crystal	case	theory	remark	result
amorphous In-Ga-Zn oxide (In:Ga:Zn = 4:2:3)	Zn atom (bonded to 4 O at 1.90 to 2.09 Å), defect-free, quenched sample 3	r2SCAN	such values missed their lab check; a learned potential made the glass	zinc-67 quadrupolar coupling C_Q 20.0 MHz; asymmetry ηQ of the quadrupole coupling tensor 0.61
amorphous Ga-Zn oxide (Ga:Zn = 1:1)	Zn atom (bonded to 4 O at 1.84 to 2.18 Å), defect-free, quenched sample 1	r2SCAN	such values missed their lab check; a learned potential made the glass	zinc-67 quadrupolar coupling C_Q 30.2 MHz; asymmetry ηQ of the quadrupole coupling tensor 0.74
a-InGaZnO (In:Ga:Zn = 2:1:1)	Zn atom (with a share of the trapped electrons; neighbours O at 1.93, 1.95 and 2.13 Å; nearest metal In at 2.64 Å; 1.68 Å from the defect) at an O vacancy (charge 0; the missing O was bonded to 3 In and 1 Zn; nearest metals Zn at 1.7 Å, In at 2.1 Å, In at 2.1 Å, In at 2.6 Å and In at 3.5 Å)	HSE06 on r²SCAN geometries	such values missed their lab check; a learned potential made the glass	zinc-67 quadrupolar coupling C_Q 19.4 MHz; asymmetry ηQ of the quadrupole coupling tensor 0.18
amorphous In-Zn oxide (In:Zn = 2:1)	Zn atom (bonded to 4 O; to 5 O without the defect; 2.29 Å from the defect) at an O vacancy holding two H (charge 0; as two H on metals; the missing O was bonded to 2 In and 2 Zn; nearest metals In at 2.1 Å, Zn at 2.2 Å, Zn at 2.3 Å, In at 2.3 Å and Zn at 3.3 Å)	HSE06 on r²SCAN geometries	such values missed their lab check; a learned potential made the glass	zinc-67 quadrupolar coupling C_Q 25.6 MHz
amorphous form of InGaZnO₄	Zn atom (bonded to 4 O; 2.41 Å from the defect) at an O vacancy holding two H (charge 0; as two H on metals; the missing O was bonded to 1 In, 1 Ga and 1 Zn; nearest metals Ga at 1.9 Å, Zn at 2.3 Å, In at 2.5 Å, Ga at 2.8 Å and Ga at 3.1 Å)	HSE06 on r²SCAN geometries	such values missed their lab check; a learned potential made the glass; includes a lasting rearrangement of the glass	zinc-67 quadrupolar coupling C_Q -24.1 MHz
a-InGaZnO (In:Ga:Zn = 3:1:2)	Zn atom (bonded to 5 O; to 6 O without the defect; 2.55 Å from the defect) at interstitial H (charge -1; as H on metal; nearest metals Zn at 1.6 Å, In at 2.1 Å, Zn at 2.6 Å, Zn at 2.7 Å and Zn at 3.1 Å)	r2SCAN	such values missed their lab check; a learned potential made the glass; usually not the lowest form at this charge	zinc-67 quadrupolar coupling C_Q 19.9 MHz; asymmetry ηQ of the quadrupole coupling tensor 0.85
a-InGaZnO (In:Ga:Zn = 5:1:3)	Zn atom (with a share of the trapped electrons; neighbours O at 1.93, 2.13 and 2.35 Å; nearest metal In at 2.79 Å; 1.62 Å from the defect) at an O vacancy (charge 0; the missing O was bonded to 3 In and 1 Zn; nearest metals Zn at 1.6 Å, In at 2.0 Å, In at 2.2 Å, In at 2.4 Å and In at 3.6 Å)	HSE06 on r²SCAN geometries	such values missed their lab check; a learned potential made the glass; it may ionize in a larger cell; the sign means little, as η is near 1	zinc-67 quadrupolar coupling C_Q -28.6 MHz; asymmetry ηQ of the quadrupole coupling tensor 0.91
amorphous In-Zn oxide (In:Zn = 1:2)	Zn atom (bonded to 4 O at 1.97 to 2.05 Å), defect-free, quenched sample 1	LAK on r²SCAN geometries	such values missed their lab check; a learned potential made the glass	zinc-67 quadrupolar coupling C_Q 17.2 MHz
amorphous In-Zn mixed oxide with a molar In-to-Zn ratio of 1:5	Zn atom (bonded to 3 O and 1 H; to 4 O without the defect; 1.75 Å from the defect) at an O vacancy holding one H (charge +1; as H on metal; the missing O was bonded to 4 Zn; nearest metals Zn at 1.8 Å, Zn at 1.8 Å, Zn at 2.4 Å, Zn at 2.9 Å and Zn at 3.1 Å)	LAK on r²SCAN geometries	such values missed their lab check; a learned potential made the glass	zinc-67 quadrupolar coupling C_Q 10.9 MHz
amorphous In-Ga-Zn oxide (In:Ga:Zn = 1:3:6)	Zn atom (bonded to 4 O; 3.99 Å from the defect) at interstitial H (charge +1; as a hydroxyl; nearest metals Ga at 2.3 Å, Zn at 2.5 Å, In at 2.6 Å, In at 2.9 Å and Ga at 2.9 Å)	LAK on r²SCAN geometries	such values missed their lab check; a learned potential made the glass	zinc-67 quadrupolar coupling C_Q 21.0 MHz
a-InGaZnO (In:Ga:Zn = 1:4:1)	Zn atom (bonded to 5 O; 3.13 Å from the defect) at an O vacancy (charge 0; the missing O was bonded to 3 Ga; nearest metals Ga at 1.5 Å, Ga at 1.7 Å, Ga at 2.3 Å, Ga at 3.1 Å and Zn at 3.1 Å)	HSE06 on r²SCAN geometries	such values missed their lab check; a learned potential made the glass	zinc-67 quadrupolar coupling C_Q 13.3 MHz
amorphous In-Zn mixed oxide with a molar In-to-Zn ratio of 1:3	Zn atom (bonded to 5 O; 2.87 Å from the defect) at interstitial H (charge +1; as a hydroxyl; nearest metals Zn at 2.2 Å, Zn at 2.3 Å, In at 2.7 Å, In at 2.8 Å and Zn at 2.9 Å)	r2SCAN	such values missed their lab check; a learned potential made the glass	zinc-67 quadrupolar coupling C_Q 18.1 MHz; asymmetry ηQ of the quadrupole coupling tensor 0.83
a-InGaZnO (In:Ga:Zn = 1:3:2)	Zn atom (bonded to 4 O; 3.35 Å from the defect) at an O vacancy holding one H (charge +1; as H on metal; the missing O was bonded to 3 Ga; nearest metals Ga at 1.7 Å, Ga at 1.9 Å, Ga at 2.0 Å, Zn at 3.5 Å and Zn at 3.5 Å)	r2SCAN	such values missed their lab check; a learned potential made the glass	zinc-67 quadrupolar coupling C_Q 18.4 MHz; asymmetry ηQ of the quadrupole coupling tensor 0.71
amorphous In-Zn oxide (In:Zn = 1:1)	Zn atom (bonded to 4 O; 2.87 Å from the defect) at an O vacancy holding one H (charge -1; as H on metal; the missing O was bonded to 3 In and 1 Zn; nearest metals In at 1.7 Å, In at 2.3 Å, In at 2.5 Å, In at 2.5 Å and Zn at 3.5 Å)	LAK on r²SCAN geometries	such values missed their lab check; a learned potential made the glass; it may ionize in a larger cell; metals trap two of the electrons, and in HSE06 such forms are almost never as stable as charge +1	zinc-67 quadrupolar coupling C_Q 29.5 MHz
amorphous Ga-Zn mixed oxide with a molar Ga-to-Zn ratio of 1:2	Zn atom (bonded to 4 O at 1.93 to 2.19 Å), defect-free, quenched sample 2	r2SCAN	such values missed their lab check; a learned potential made the glass	zinc-67 quadrupolar coupling C_Q 20.3 MHz; asymmetry ηQ of the quadrupole coupling tensor 0.16
a-InGaZnO (In:Ga:Zn = 1:2:1)	Zn atom (bonded to 4 O; 2.46 Å from the defect) at interstitial H (charge -1; as a hydroxyl; nearest metals Zn at 2.5 Å, Zn at 2.5 Å, Zn at 2.5 Å, Ga at 3.2 Å and Ga at 3.2 Å)	HSE06 on r²SCAN geometries	such values missed their lab check; a learned potential made the glass; metals trap two of the electrons, and in HSE06 such forms are almost never as stable as charge +1; includes a lasting rearrangement of the glass	zinc-67 quadrupolar coupling C_Q 26.2 MHz
amorphous In-Ga-Zn oxide (In:Ga:Zn = 2:1:2)	Zn atom (bonded to 4 O; 3.46 Å from the defect) at interstitial H (charge -1; as H on metal; nearest metals Zn at 1.6 Å, Ga at 1.8 Å, In at 3.0 Å, Zn at 3.5 Å and In at 3.5 Å)	LAK on r²SCAN geometries	such values missed their lab check; a learned potential made the glass; usually not the lowest form at this charge; includes a lasting rearrangement of the glass	zinc-67 quadrupolar coupling C_Q 33.1 MHz
a-InGaZnO (In:Ga:Zn = 1:1:4)	Zn atom (bonded to 4 O; 3.97 Å from the defect) at an O vacancy holding one H (charge -1; as H on metal; the missing O was bonded to 1 In, 1 Ga and 2 Zn; nearest metals Zn at 1.6 Å, In at 1.6 Å, Zn at 2.1 Å, Zn at 2.4 Å and Ga at 2.9 Å)	HSE06 on r²SCAN geometries	such values missed their lab check; a learned potential made the glass; it may ionize in a larger cell; metals trap two of the electrons, and in HSE06 such forms are almost never as stable as charge +1; the sign means little, as η is near 1	zinc-67 quadrupolar coupling C_Q -31.9 MHz
amorphous In-Ga-Zn oxide (In:Ga:Zn = 3:2:1)	Zn atom (bonded to 4 O; 2.47 Å from the defect) at an O vacancy holding one H (charge +1; as H on metal; the missing O was bonded to 2 In, 1 Ga and 1 Zn; nearest metals Ga at 1.9 Å, Zn at 2.5 Å, In at 2.7 Å, In at 3.1 Å and In at 3.6 Å)	LAK on r²SCAN geometries	such values missed their lab check; a learned potential made the glass	zinc-67 quadrupolar coupling C_Q 34.6 MHz
a-InGaZnO (In:Ga:Zn = 3:1:1)	Zn atom (bonded to 4 O; 3.53 Å from the defect) at interstitial H (charge -1; as H on metal; nearest metals In at 1.8 Å, Ga at 1.9 Å, In at 2.8 Å, In at 3.0 Å and In at 3.2 Å)	r2SCAN	such values missed their lab check; a learned potential made the glass; usually not the lowest form at this charge	zinc-67 quadrupolar coupling C_Q 36.6 MHz; asymmetry ηQ of the quadrupole coupling tensor 0.46
amorphous Ga-Zn oxide (Ga:Zn = 1:5)	Zn atom (bonded to 4 O; 3.56 Å from the defect) at an O vacancy holding one H (charge +1; as H on metal; the missing O was bonded to 4 Zn; nearest metals Zn at 1.7 Å, Zn at 2.1 Å, Zn at 2.7 Å, Zn at 2.7 Å and Ga at 3.2 Å)	HSE06 on r²SCAN geometries	such values missed their lab check; a learned potential made the glass	zinc-67 quadrupolar coupling C_Q 18.4 MHz
amorphous In-Ga-Zn oxide (In:Ga:Zn = 2:2:1)	Zn atom (bonded to 4 O; 2.93 Å from the defect) at interstitial H (charge +1; as a hydroxyl; nearest metals Ga at 2.3 Å, Zn at 2.5 Å, Zn at 2.9 Å, In at 3.0 Å and In at 3.1 Å)	HSE06 on r²SCAN geometries	such values missed their lab check; a learned potential made the glass; the sign means little, as η is near 1	zinc-67 quadrupolar coupling C_Q 14.3 MHz
a-InGaZnO (In:Ga:Zn = 4:1:1)	Zn atom (bonded to 4 O at 1.89 to 2.13 Å), defect-free, quenched sample 3	r²SCAN with semicore states	such values missed their lab check; a learned potential made the glass	zinc-67 quadrupolar coupling C_Q 24.2 MHz
a-InGaZnO (In:Ga:Zn = 2:1:3)	Zn atom (bonded to 4 O; 3.42 Å from the defect) at an O vacancy (charge 0; the missing O was bonded to 2 In, 1 Ga and 1 Zn; nearest metals Ga at 1.7 Å, In at 2.1 Å, In at 2.4 Å, Zn at 2.7 Å and Zn at 2.9 Å)	HSE06 on r²SCAN geometries	such values missed their lab check; a learned potential made the glass; it may ionize in a larger cell	zinc-67 quadrupolar coupling C_Q -13.0 MHz
a-InGaZnO (In:Ga:Zn = 1:1:2)	Zn atom (bonded to 4 O; 3.96 Å from the defect) at an O vacancy holding two H (charge +2; as one H on metal and a hydroxyl; the missing O was bonded to 3 In and 1 Zn; nearest metals Zn at 1.9 Å, In at 2.0 Å, In at 2.3 Å, In at 2.9 Å and Zn at 3.7 Å)	HSE06 on r²SCAN geometries	such values missed their lab check; a learned potential made the glass	zinc-67 quadrupolar coupling C_Q 26.1 MHz